Simulation summary

wurtzite AlN (P63mc), B on Al's site next to a vacancy of N, charge 0, spin 1/2, about Cs symmetry, nucleus: Al with 4 N at 1.88 to 1.91 Å, 2.87 Å from the atom with the most spin, mean of 2 alike, the higher in isotropic coupling's size of 2 such by HSE06 (remark: the isotropic part lacks core polarization) -> ²⁷Al Fermi contact coupling A_iso 39.0 MHz, b(²⁷Al) = (A∥ − A_iso)/2 2.08 MHz
alpha-Al2O3, Ag dopant on an Al site, charge -1, spin 1/2, about C1 symmetry, nucleus: Al with 6 O at 1.82 to 2.01 Å, 2.83 Å from the atom with the most spin by r2SCAN on HSE06 geometries (remark: the isotropic part lacks core polarization) -> ²⁷Al Fermi contact coupling A_iso -5.65 MHz, b(²⁷Al) = (A∥ − A_iso)/2 0.48 MHz